thermal ALD of Mo on Mo(110) from Mo(acac)3, then NH3, doses: 10 Pa for 2 s then 100 Pa for 10 s, with 5 s purges, acac: acetylacetonate | a mean-field microkinetic model on rev-vdW-DF2 (worse than guessing on published processes) (remark: this model missed its lab check; the precursor already loosens a ligand as it lands; the model has no sink for the precursor's carbon, so any that stays limits growth; no growth of Mo, with solid C favoured; that may be false, as this functional puts deposition too far uphill) | net GPC (Mo, 100 °C) 0.00 atoms/nm² | net GPC (Mo, 200 °C) 0.00 atoms/nm² | net GPC (Mo, 300 °C) 0.00 atoms/nm²